[DFT-r2SCAN] Pd5InAs in P4/mmm, interstitial H (remark: sensitive to the k-mesh): binding energy of a single interstitial H atom = -0.69 eV